Calculations on a pair made of a native oxygen interstitial and a native oxygen interstitial (Oᵢ–Oᵢ) in cubic Y₂O₃ (charge -1, spin 1/2, about C1 symmetry, nucleus: Y with 7 O at 2.23 to 2.37 Å, 2.26 Å from the atom with the most spin) with HSE06 (remark: this charge is never the stable one; the isotropic part lacks core polarization) yield an A_iso(⁸⁹Y) of 8.72 MHz and a ⁸⁹Y dipolar hyperfine coupling constant T (A∥ = A_iso + 2T) of -0.48 MHz.